Calculated properties

Crystal & Theory & Remark & Result \\
\hline
reaction Al(CH3CH(CH2)CH3)(EtCp)* → Al(CH3CH(CH2)CH3)* + (EtCp)* on Al/Ni-terminated NiAl(110) & rev-vdW-DF2 & this method puts whole depositions too far uphill & reaction energy for separately adsorbed reactants and products -0.02 eV \\
gas-phase reaction Hf(SiMe3)Cl3 → HfCl3 + SiMe3 & r2SCAN-D4//PBE0-D3(BJ) & not checked against measurements & bond strength as the dissociation enthalpy at T = 298 K 237.9 kJ/mol \\